Ta in place of one Ru atom 0.7 Å below the Ru(10-10) surface
functional: rev-vdW-DF2
height of Ta above the clean surface's top atoms: -0.63 Å
displacement of Ta from the lattice site: 0.06 Å
distance from Ta to the nearest Ru: 2.67 Å
Bader charge of Ta: 1.15 e
largest displacement of a host atom: 0.08 Å